{"formula": "Mn5Si", "sg": "Cmmm", "xc": "PBEsol+SOC", "net magnetic moment [μB per atom]": 0.51}
{"formula": "AlNi5", "sg": "Cmmm", "xc": "AM05", "net magnetic moment [μB per atom]": 0.21}
{"formula": "silver tungsten sulfide", "sg": "I-42m", "case": "+2% uniaxial strain parallel to [100]", "xc": "rVV10", "lowest optical phonon at the zone centre (negative if imaginary) [cm⁻¹]": 41.44}
{"formula": "Bi2Mn2Ca", "sg": "P-3m1", "xc": "GGA-PBEsol", "remark": "not the ground state; without LO-TO splitting", "highest zone-center phonon frequency [cm⁻¹]": 183}
{"formula": "wurtzite magnesium telluride", "sg": "P63mc", "case": "(0001) in-plane biaxial strain of +1.5%", "xc": "LDA", "theoretical smallest direct gap [eV]": 2.301, "lab value": "unstrained MgTe (β, wurtzite, P63mc): band gap = 3.49 eV (direct)"}
{"formula": "SnY2La4SiC2", "sg": "I4/mmm", "xc": "WC", "density of states within about 0.4 eV of the Fermi level [states/eV per atom]": 0.549}
{"formula": "IrAuIn2", "sg": "Pmmm", "xc": "HSE", "remark": "doubtful: it includes the strain energy of another functional's geometry", "formation energy [eV per atom]": -0.14}
{"formula": "RhAuO2", "sg": "R-3m", "xc": "optB88-vdW", "lowest optical phonon at the zone centre (negative if imaginary) [cm⁻¹]": 97.87}